Simulation summary

When Tl2Al2SSe3 (space group P3m1, no. 156) is calculated with r2SCAN, the theoretical E_gap is 0.15 eV.